Calculated properties

With r²SCAN, we obtain for the CsYMnBr6 (11-20) surface (#149) (film 14.0 angstroms in thickness) a surface energy of 0.17 J/m2.

With LDA, we obtain for the (010) surface of RuPtO4 (P21/c) (4.5 Å film) (remark: doubtful: it includes the strain energy of another functional's geometry) a surface energy of 2.03 J/m2.

With LDA, we obtain for the YAu2Ga2 (1 0 0) surface (#139) (film 4.0 angstroms in thickness) (remark: doubtful: it includes the strain energy of another functional's geometry) a surface energy of 1.49 J/m2.

Calculations on the Rb2Sb2Al2O7 (10-10) surface (#164) (film 14.8 angstroms in thickness) with r²SCAN yield a surface energy of 1.34 J/m2.

With r²SCAN+rVV10, we obtain for the CaPdMnGe2 (1 0 0) surface (#119) (film 8.3 angstroms in thickness) (remark: doubtful: it includes the strain energy of another functional's geometry) a surface energy of 1.42 J/m2.

With TM, we obtain for the Bi2AsS (11-20) surface (#166) (film 8.0 angstroms in thickness) (remark: doubtful: it includes the strain energy of another functional's geometry) a surface energy of 0.43 J/m2.

Calculations on the ZrMoGe (0 0 1) surface (#62) (film 12.4 angstroms in thickness) with HSE06 (remark: doubtful: it includes the strain energy of another functional's geometry) yield a surface energy of 2.43 J/m2.

Calculations on the HgZn3STe3 (11-20) surface (#156) (film 6.4 angstroms in thickness) with BEEF-vdW (remark: doubtful: it includes the strain energy of another functional's geometry) yield a surface energy of 0.13 J/m2.